Formula	Symmetry	Case	Theory	Remark	Isotropic ⁶³Cu hyperfine coupling a [MHz]
rutile TiO2	P4_2/mnm, #136	Cu_Ti, charge 0, spin 3/2, about C1 symmetry, nucleus: Cu with 6 O at 1.96 to 1.99 Å, part of the defect and with the most spin	HSE06	transition-metal guests' couplings missed their lab check; a lower, rearranged state exists; much of the isotropic part may be the PAW potential's error; the orbital term is left out, and may be large	-200